{"formula": "periclase (magnesium oxide)", "case": "nearest-neighbor v_O–B_Mg pair, charge +1, Cs symmetry, local vibrational mode: the highest of 2, an asymmetric O-B-O stretch", "xc": "r²SCAN", "remark": "its lab check passed, but had no case like this", "harmonic wavenumber [cm-1]": 1001, "harmonic wavenumber (¹⁰B in place of ¹¹B at the defect's B) [cm-1]": 1034}
{"formula": "cubic aluminum phosphide (AlP)", "sg": "F-43m, No. 216", "case": "fluorine interstitial at the Al-core 30-degree Shockley partial, Burgers vector 1/6⟨112⟩, line along ⟨110⟩, glide plane (111), core structure: glide set, with its core atoms paired along the line, one defect per 15.5 Å of line", "xc": "r²SCAN", "distance from F to its nearest atom (at the core, charge -1) [Å]": 1.93, "Löwdin charge of F (at the core, charge -1) [e]": -0.49, "distance of its best site from the core's centre (charge -1) [Å]": 5.2, "excess Voronoi volume of its best site in the clean core (charge -1) [%]": 2.8}